Computed values

When an indium antisite on the silver site in 3R-silver indium oxide (in equilibrium with the phases into which the crystal would decompose) is calculated with r2SCAN with HSE06 band edges (remark: further charges may be stable), the defect formation energy E^f for a mid-gap Fermi level is 2.61 eV.
We ran r2SCAN+rVV10 on the (010) facet of monoclinic C14H16CdN2O6S (C2/c) (outermost layer 2 H (out of H2S), subsurface 2 C (out of C6H4O4), 2 H, a half layer of C, 2 H, C4H4O4 (out of C6H4O4), S (out of H2S) and C2N2, from the bulk band edges) and found that its E_vac − E_VBM is 5.0 eV.
When a dilute oxygen-on-nitrogen substitution in hexagonal Ti3SiN2 (P63/mmc) is calculated with r2SCAN, the dissolution energy at saturation is 0.46 eV and the misfit volume ΔV is 1.2 Å³ per solute atom.
When the (210) facet of NaCl-type lanthanum nitride (outermost layer LaN, subsurface LaN, from the bulk band edges) is calculated with HSE06, the electron affinity χ is 2.3 eV.
When a chemically disordered alloy of BixSb1−xO2 (x = 0.75) (C2/c) is calculated with r2SCAN, the formation energy per atom is -1.2 eV/atom.
When N on Se's site in Ge2TeSe (R3m) (in the growth that favours it most) is calculated with r2SCAN+rVV10 with HSE06 band edges, the defect formation energy E^f for a mid-gap Fermi level is 1.91 eV.
When a neutral aluminum vacancy in tetragonal ordered In0.5Al0.5Sb (I-42d) (Al-rich) is calculated with r2SCAN+rVV10, the energy of formation is 2.8 eV.
When an oxygen vacancy in monoclinic ZrPdBi2O6 (C2) (site 4c at 0.09 0.2 0.3) is calculated with HSE06 (remark: further charges may be stable), the (+/2+) thermodynamic transition level above the valence band edge is 1.52 eV, the (+/2+) thermodynamic transition level below the conduction band edge is 1.10 eV, the (0/+) thermodynamic transition level above the valence band edge is 1.61 eV and the (0/+) thermodynamic transition level below the conduction band edge is 1.01 eV.